{"formula": "NaCl-type yttrium monocarbide", "xc": "SOGGA11", "volume [Å³ per atom]": 16.4}